formula	symmetry	case	theory	remark	result
Hf3N4Zr	Pm-3m	carbon dopant on a nitrogen site (next to 6 Hf), with 25% carbon	optB88-vdW	doubtful	DOS within ~0.4 eV of EF 0.273 states/eV per atom
orthorhombic tritantalum pentanitride(001) surface	-	20.7 Å thick	DFT-LDA	-	electron affinity χ 4.03 eV
Au2CuSn3	P-3m1	(10-10) surface, 7.4 Å film	vdW-DF-cx	-	vacuum work function 4.18 eV
anti-CdI2-type dititanium monoxide(10-10) surface	-	12.9 Å thick	GGA-PBE	-	mean nearest-neighbour (NN) spacing 2.093 Å; height difference between the highest and lowest nuclei in the film 11.59 Å; shortest nearest-neighbor distance 2.000 Å
Cd3Mg3S3SeTe2(10-10) surface	P31m	6.5 Å thick	GGA-PBE	-	surface energy σ 0.29 J/m^2
Ag2Co9Cu	Pm	-	GGA-PBE	-	DOS within ~0.4 eV of EF 0.966 states/eV per atom; spin polarisation near the Fermi level -63.20 %; maximum site-projected spin moment 1.637 Bohr magnetons
AlGa3P4	P-43m	-	GGA-PBE	-	volume 20.9 Å3/atom
AsCl2PSn2	Pm	sulfur dopant on an arsenic site, with 25% sulfur	r2SCAN+D3(BJ)	-	lattice parameter a 6.340 Å; b-axis length 3.976 Å; c-axis length 7.063 Å; ⟨dNN⟩ (dopant site, 3-fold coordination) 2.559 Å; per-atom volume change ΔV/V0 0.569 %